DFT results

Task: estimate the r2SCAN meta-GGA result for hexagonal Ta2CP (space group P63/mmc, no. 194).
Answer: formation energy -0.83 eV atom⁻¹

Task: estimate the r2SCAN meta-GGA result for trigonal MgB2C2N2 (space group P-3m1, no. 164).
Answer: calculated Eg^dir 4.60 eV

Task: estimate the HSE06 hybrid DFT result for cubic Cs3TlI4 (space group Im-3m, no. 229).
Answer: calculated bandgap energy 3.61 eV

Task: estimate the HSE06 hybrid DFT result for orthorhombic KCdCl3 (space group Pnma, no. 62).
Answer: calculated bandgap energy 5.07 eV